First-principles data

RPBE on rescaled r²SCAN geometries run on Al (Fm-3m), (111) cleavage through a layer of substitutional Ag on Al sites, silver sheet concentration 3.63/nm², equivalent to 1 in every 4 primitive planar cells, neutral supercell, split at an interlayer distance of 2.30 Å (remark: not checked against measurements) finished: relaxed work of separation (both faces together) = 1.333 J/m²
r²SCAN+rVV10 on rescaled PBEsol geometries run on Co (P63/mmc), (0001) cleavage through a layer of interstitial H, hydrogen sheet concentration 9.56/nm², equivalent to 1 in every 2 primitive planar cells, neutral supercell, split at an interlayer distance of 1.98 Å (remark: not checked against measurements) finished: relaxed work of separation (both faces together) = 4.11 J/m²
r2SCAN run on Cu (Fm-3m), (111) cleavage through a layer of substitutional Sn on Cu sites, tin sheet concentration 4.52/nm², equivalent to 1 in every 4 primitive planar cells, neutral supercell, split at an interlayer distance of 2.06 Å (remark: not checked against measurements) finished: relaxed work of separation (both faces together) = 1.967 J/m²